{"formula": "GaAl2N3", "sg": "I4/mmm", "case": "-1.5% biaxial strain in the (100) plane", "xc": "DFT-PBE", "energy difference ΔE with respect to the unstrained lattice [meV per atom]": 8.076, "avg. in-plane stress (+ = tension) [GPa]": -9.688}
{"formula": "β-Li3Sb", "case": "-0.5% strain applied along the [111] axis", "xc": "DFT-r2SCAN", "energy difference ΔE with respect to the unstrained lattice [meV per atom]": 0.226, "uniaxial normal stress (compression negative) [GPa]": -0.537}
{"formula": "L12 Al3Sc", "case": "(111) biaxial strain, ε = +1.6%", "xc": "PET-OMat-S (machine-learned potential)", "energy difference ΔE with respect to the unstrained lattice [meV per atom]": 4.454, "avg. in-plane stress (+ = tension) [GPa]": 2.546}
{"formula": "wurtzite CdSe", "sg": "P63mc", "case": "-3% biaxial strain in the (0001) plane", "xc": "Stillinger-Weber (force field)", "energy difference ΔE with respect to the unstrained lattice [meV per atom]": 18.64, "avg. in-plane stress (+ = tension) [GPa]": -3.736}
{"formula": "C54-Si2Ti", "case": "(001) biaxial strain, ε = -1%", "xc": "MACE-MPA-0 (machine-learned potential)", "energy difference ΔE with respect to the unstrained lattice [meV per atom]": 2.380, "avg. in-plane stress (+ = tension) [GPa]": -2.790}
{"formula": "Li", "sg": "Im-3m", "case": "-4.5% biaxial strain in the (001) plane, other dimensions held", "xc": "PET-MAD-S 1.6 (machine-learned potential)", "energy difference ΔE with respect to the unstrained lattice [meV per atom]": 7.258, "avg. in-plane stress (+ = tension) [GPa]": -1.334}
{"formula": "hexagonal Li3P", "sg": "P63/mmc", "case": "+2% biaxial strain in the (0001) plane, other dimensions held", "xc": "DFT-PBEsol", "energy difference ΔE with respect to the unstrained lattice [meV per atom]": 3.681, "avg. in-plane stress (+ = tension) [GPa]": 2.278}
{"formula": "Al2PSb", "sg": "P3m1", "case": "(0001) biaxial strain, ε = -3%", "xc": "PBE+D3(BJ)", "energy difference ΔE with respect to the unstrained lattice [meV per atom]": 21.20, "avg. in-plane stress (+ = tension) [GPa]": -4.832}
{"formula": "GeSi3", "sg": "P-4m2", "case": "(001) plane strained biaxially by -2.4%, remaining dimensions unchanged", "xc": "Tersoff (force field)", "energy difference ΔE with respect to the unstrained lattice [meV per atom]": 16.39, "avg. in-plane stress (+ = tension) [GPa]": -5.570}
{"formula": "3C-SiC", "sg": "F-43m", "case": "-0.8% uniaxial strain along [110]", "xc": "MACE-MPA-0 (machine-learned potential)", "energy difference ΔE with respect to the unstrained lattice [meV per atom]": 0.850, "uniaxial normal stress (compression negative) [GPa]": -3.230}
{"formula": "δ-AlHO2", "sg": "Pmn2_1", "case": "(001) biaxial strain, ε = +3%", "xc": "DFT-PBE", "energy difference ΔE with respect to the unstrained lattice [meV per atom]": 14.35, "avg. in-plane stress (+ = tension) [GPa]": 9.865}
{"formula": "O3-NaO2Rh", "sg": "R-3m", "case": "(0001) plane strained biaxially by +3%, remaining dimensions unchanged", "xc": "DFT-PBE", "energy difference ΔE with respect to the unstrained lattice [meV per atom]": 19.55, "avg. in-plane stress (+ = tension) [GPa]": 9.181}